Simulation summary

## a-SiO2 with OH coverage of 4.1 nm⁻², surface O atom (bonded to Si, and to Si of the adsorbate; 0.4 Å below the adsorbate-free surface's top heavy atom) beside the adsorbed product of the step O-Si(SiCl3)Cl2* + H2O → O-Si(SiCl3)Cl(OH)* + HCl (earlier: Si2Cl6 binds at O-H and loses Cl as HCl; SiCl3 = trichlorosilyl), θ = 0.69 nm⁻²
PBEsol ΔSCF on r²SCAN+rVV10 geometries results
remark: its lab check passed, but had no case like this; one small patch, and a learned potential made the glass; the surface is metastable, as it has a lower form; the product may have lower forms
EB(O 1s) (adsorbate-free surface E_vac = 0, calibrated to one experimental line): 537.98 eV
XPS chemical shift of O 1s from the substrate component: -0.18 eV

## bare m-HfO2(-111) surface, O atom (in C5HF6O2; bonded to C, and to Hf of the surface; one of 2 alike) of reacted hexafluoroacetylacetone (enol) (split into C5HF6O2 (on Hf) and H (on O)), θ = 0.76 nm⁻²
HSE06 ΔSCF on r²SCAN+rVV10 geometries results
remark: its lab check passed, but had no case like this; other products may be lower; less sure, as electrons probably drifted into a level that the hole pulls down
EB(O 1s) (adsorbate-free surface E_vac = 0, calibrated to one experimental line): 537.38 eV
XPS chemical shift of O 1s from the substrate component: 1.90 eV

## clean surface of InGaZnO4 in the amorphous phase, surface O atom (bonded to Ga, Zn and In, and to Zr of the adsorbate; 1.7 Å below the adsorbate-free surface's top heavy atom) beside intact adsorbed ZrCl4, θ = 0.86 nm⁻²
r²SCAN ΔSCF on r²SCAN+rVV10 geometries results
remark: its lab check passed, but had no case like this; one small patch, and a learned potential made the glass
EB(O 1s) (adsorbate-free surface E_vac = 0, calibrated to one experimental line): 536.42 eV
XPS chemical shift of O 1s from the substrate component: 0.38 eV
O 1s initial-state shift vs. the substrate line: 0.50 eV
screening component of the substrate-referenced oxygen 1s binding-energy shift: -0.12 eV

## hydroxylated (0001) surface of α-Al2O3 with a bridging OH density of 15.3 nm⁻², surface O atom (bonded to 2 Al, and to Si of the adsorbate; 0.1 Å above the adsorbate-free surface's top heavy atom; one of 2 alike) beside the adsorbed product of the step O-H* + O-SiMe2(NMe2)* → (O)2SiMe2* + HNMe2 (earlier: SiMe2(NMe2)2 binds at O-H and loses NMe2 as HNMe2), θ = 0.73 nm⁻²
r²SCAN ΔSCF on r²SCAN+rVV10 geometries results
remark: its lab check passed, but had no case like this; the product may have lower forms
EB(O 1s) (adsorbate-free surface E_vac = 0, calibrated to one experimental line): 534.72 eV
XPS chemical shift of O 1s from the substrate component: 0.48 eV
O 1s initial-state shift vs. the substrate line: 0.15 eV
screening component of the substrate-referenced oxygen 1s binding-energy shift: 0.33 eV

## (-111)-oriented monoclinic ZrO2 after surface hydroxylation (4.5 × 10¹⁴ OH/cm² in bridging sites), surface O atom (bonded to 3 Zr, and to Hf of the adsorbate; 1.1 Å below the adsorbate-free surface's top heavy atom) beside the adsorbed product of the step O-H* + HfCl4 → O-HfCl3* + HCl, θ = 0.75 nm⁻²
r²SCAN ΔSCF on r²SCAN+rVV10 geometries results
remark: its lab check passed, but had no case like this; the product may have lower forms
EB(O 1s) (adsorbate-free surface E_vac = 0, calibrated to one experimental line): 534.45 eV
XPS chemical shift of O 1s from the substrate component: -0.21 eV
O 1s initial-state shift vs. the substrate line: -0.23 eV
screening component of the substrate-referenced oxygen 1s binding-energy shift: 0.02 eV

## Ir(111), with a quarter layer of O in fcc hollows (2×2), surface O atom (bonded to 2 Ir, and to Ru of the adsorbate; 0.4 Å above the adsorbate-free surface's top heavy atom) beside the adsorbed product of the step RuCp2 → Ru(C5H5)* + C5H5*, coverage 0.98 per nm²
r²SCAN ΔSCF on r²SCAN+rVV10 geometries results
remark: its lab check passed, but had no case like this; the product may have lower forms
binding energy of the O 1s photoemission line (zero at the Fermi level, calibrated using one measured line): 529.82 eV